First-principles data

wurtzite AlN (P63mc), Pt_i center, charge state 0, orientational average; HSE06 (partly with r²SCAN force constants) + T-matrix and Boltzmann transport (remark: the same calculation in r2SCAN missed its lab check); n_defect for a 10% reduction in κ_L at 300 K 1.4e+18 cm^-3; n_defect for a 50% reduction in κ_L at 300 K 2.1e+19 cm^-3
B4 ZnO, Na_i center, +1 charge state, excluding phonon scattering by free carriers, isotropic average; PBEsol (partly with r²SCAN force constants) + T-matrix and Boltzmann transport (remark: the same calculation in r2SCAN missed its lab check on dopants that give free carriers; the defect's scattering is probably a little low); n_defect for a 10% reduction in κ_L at 300 K 2.2e+19 cm^-3; n_defect for a 50% reduction in κ_L at 300 K 3.1e+20 cm^-3
zinc-blende AlAs, B_As center, charge q = 0, 2S = 2; PBEsol (partly with r²SCAN force constants) + T-matrix and Boltzmann transport (remark: the same calculation in r2SCAN missed its lab check; leaves out scattering by the defect's spin or reorientation; rough, as its electronic state depends on the k-points; sensitive to a small gap between the defect's levels); n_defect for a 10% reduction in κ_L at 300 K 3.6e+18 cm^-3; n_defect for a 50% reduction in κ_L at 300 K 4.6e+19 cm^-3
ZnInGaO4 (R3m), Sr_In center, ordered approximant, -1 charged defect, excl. free-carrier scattering, directional avg.; r²SCAN + T-matrix and Boltzmann transport (remark: this method missed its lab check on dopants that give free carriers; the defect's scattering is probably a little low; the real, disordered material conducts heat much less well); n_defect for a 10% reduction in κ_L at 300 K 1.8e+20 cm^-3